Calculated properties

LMBJ predicts that tetragonal Cd1 Sn1 Te4 Zn2 (space group I-4, No. 82) has a hole eff. mass (directional harmonic avg.) of 0.573 m_0.
LDA gives C18H10Cl2O2S2 (space group P-1) (remark: doubtful) a hole eff. mass (directional harmonic avg.) of 5.981 m_0.
r2SCAN gives orthorhombic As3 Cs1 Mg1 Zn3 (space group Pmm2, No. 25) a hole eff. mass (directional harmonic avg.) of 0.327 m_0 and a median optical transition energy of 3.986 eV.
rVV10 predicts that orthorhombic I1 O1 Sc1 (space group Pmmn, No. 59) has a hole eff. mass (directional harmonic avg.) of 0.901 m_0.
BLYP gives Ba4CdO5 (space group I4/m) (remark: doubtful) a hole eff. mass (directional harmonic avg.) of 1.261 m_0.
HLE16 predicts that PbZrF6 (space group Cmme) (remark: doubtful) has a hole eff. mass (directional harmonic avg.) of 1.137 m_0.
r2SCAN predicts that fergusonite LaNbO4 (space group C2/c) (+2.25% shear strain between [100] and [010]) (remark: doubtful) has a hole eff. mass (directional harmonic avg.) of 1.857 m_0.
r2SCAN+rVV10 predicts that monoclinic Ge2 K2 Se5 (space group P21/c, No. 14) (remark: doubtful) has a hole eff. mass (directional harmonic avg.) of 1.845 m_0.
AM05 predicts that tetragonal Ba1 O3 Zr1 (space group I4/mcm, No. 140) (remark: doubtful) has a hole eff. mass (directional harmonic avg.) of 5.345 m_0.
r2SCAN predicts that tetragonal Au1 Cu1 Sb2 Sr4 (space group P4/mmm, No. 123) has a hole eff. mass (directional harmonic avg.) of 0.095 m_0, a polycrystalline shear modulus in the Voigt-Reuss-Hill approximation of 23.66 GPa, an isotropic Young's modulus in the Voigt–Reuss–Hill (VRH) scheme of 59.04 GPa, a c11 of 69.45 GPa and a c12 of 31.42 GPa.
GLLB-SC predicts that SnSi5 (space group R32) has a hole eff. mass (directional harmonic avg.) of 0.254 m_0.
mBEEF predicts that rhombohedral Ni1 Pt1 Si2 Zr2 (space group R3m, No. 160) has a hole eff. mass (directional harmonic avg.) of 0.826 m_0.
PBEsol+U predicts that cubic Cd1 O6 Sr1 Ta1 Y1 (space group F-43m, No. 216) (remark: doubtful) has a hole eff. mass (directional harmonic avg.) of 0.603 m_0.
PBEsol gives monoclinic Ag2 Li1 S3 Se1 V1 (space group Cm, No. 8) a hole eff. mass (directional harmonic avg.) of 0.695 m_0, a polycrystalline shear modulus in the Voigt-Reuss-Hill approximation of 8.16 GPa, an isotropic Young's modulus in the Voigt–Reuss–Hill (VRH) scheme of 21.67 GPa, a Poisson's ratio (Voigt–Reuss–Hill average) of 0.328 and a polycrystalline longitudinal sound velocity of 2.970 km/s.
mBJ gives monoclinic Ca2 Lu1 O6 Sb1 (space group C2/m, No. 12) a hole eff. mass (directional harmonic avg.) of 2.215 m_0.
r2SCAN+D3(BJ) predicts that triclinic P1 S4 Sc1 (space group P-1, No. 2) has a hole eff. mass (directional harmonic avg.) of 1.223 m_0.